First-principles data

Formula, Symmetry, Case, Functional, Remark, Thermopower S with 1e+18 carriers/cm³ at 900 K [uV/K], Thermopower S with 1e+19 carriers/cm³ at 900 K [uV/K], Thermopower S with 1e+20 carriers/cm³ at 900 K [uV/K], Thermopower S with 1e+21 carriers/cm³ at 900 K [uV/K]
PdSeO3, C2/m, mobile electrons, r2SCAN + SOC, "The undoped crystal's own electrons and holes change the coefficient by 10 μV/K or more up to 10¹⁸ per cm³ at 600 K and up to 10¹⁹ at 900 K, and the second set's often at heavier doping and lower temperature too. Those values hang on the gap, and on giving electrons and holes the same relaxation time. r2SCAN usually makes a gap too narrow. HSE06 gives these bands a gap of 2.18 eV", -175, -358, -290, -106